First-principles data

Within DFT-PBEsol, LaInAl (space group Pnma) is found to have a B$_{0}$ of 64 GPa.
Au$_{3}$Ag$_{5}$ (space group I$\bar{4}$m2) was studied in SevenNet-0 (machine-learned potential), where its B$_{0}$ equals 101 GPa.
Within HSE03, B$_{5}$P$_{2}$AsBiSb (space group P1) is found to have a B$_{0}$ of 133 GPa.
HfTa$_{2}$MoC$_{4}$ (space group C2/m) was studied in PET-OMAD-S (machine-learned potential), where its B$_{0}$ equals 285 GPa.
Within DFT-r2SCAN, CaLa3Pt2Si2 (space group Pm) is found to have a B$_{0}$ of 72 GPa.
Within DFT-PBEsol, AuIn$_{2}$SnBi (space group P3m1) is found to have a B$_{0}$ of 57 GPa.
BaSrIrGa (space group Cm) was studied in DFT-PBEsol, where its B$_{0}$ equals 24 GPa.
Within SevenNet-0 (machine-learned potential), ScInSi$_{2}$O$_{7}$ (space group Imma) is found to have a B$_{0}$ of 240 GPa.
BAl$_{4}$PSb$_{2}$As$_{2}$ (space group Pm) was studied in MACE-MPA-0 (machine-learned potential), where its B$_{0}$ equals 71 GPa.
Within DFT-PBEsol, Zr$_{3}$NbGa$_{2}$C$_{2}$ (space group P3m1) is found to have a B$_{0}$ of 148 GPa.
Within PET-OMAD-S (machine-learned potential), Pb$_{6}$Sn$_{6}$S$_{8}$TeSe$_{3}$ (space group Cm) is found to have a B$_{0}$ of 52 GPa.
Cd4HgSeTe4 (space group Cm) was studied in Stillinger-Weber (force field), where its B$_{0}$ equals 45 GPa.
Within PET-MAD-S 1.6 (machine-learned potential), Ti2NbSi2 (space group P4/mbm) is found to have a B$_{0}$ of 145 GPa.
Cu4TlIn3Te8 (space group C2) was studied in SevenNet-l3i5 (machine-learned potential), where its B$_{0}$ equals 43 GPa.
Within DFT-PBEsol, TiNbCo$_{2}$Cu (space group Pmc2$_{1}$) is found to have a B$_{0}$ of 191 GPa.
Within PET-OMat-S (machine-learned potential), CoPtF$_{6}$ (space group P$\bar{3}$1c) is found to have a B$_{0}$ of 46 GPa.
TaV$_{5}$W$_{6}$ (space group Immm) was studied in SevenNet-l3i5 (machine-learned potential), where its B$_{0}$ equals 265 GPa.
Within PET-MAD-S 1.6 (machine-learned potential), NbMoPd$_{4}$ (space group Pmmm) is found to have a B$_{0}$ of 194 GPa.
CoPtNi2 (space group I-4m2) was studied in EAM (force field), where its B$_{0}$ equals 201 GPa.
LaBiO$_{2}$Te (space group I4mm) was studied in MACE-MPA-0 (machine-learned potential), where its B$_{0}$ equals 75 GPa.
Within DFT-PBEsol, NaAgGa$_{2}$Se$_{4}$ (space group I$\bar{4}$) is found to have a B$_{0}$ of 46 GPa.
Within PET-MAD-S 1.6 (machine-learned potential), Sn5CdTe3Se3 (space group P1) is found to have a B$_{0}$ of 26 GPa.
Within DFT-PBEsol, Cr4Fe5 (space group I4/mmm) is found to have a B$_{0}$ of 240 GPa.
ordered WGe$_{0.75}$Si$_{1.25}$ (space group Amm2) was studied in PET-OMat-S (machine-learned potential), where its B$_{0}$ equals 196 GPa.